DFT-PBEsol predicts that Mo (bcc) sigma-5 (210)[001] symmetric tilt boundary containing Ta (1 solute atom per 0.89 nm²) (remark: the same calculation in r2SCAN missed its lab check) has a minimum segregation energy over all sites, relative to a substitutional site in bulk Mo (negative if bound) of -0.13 eV.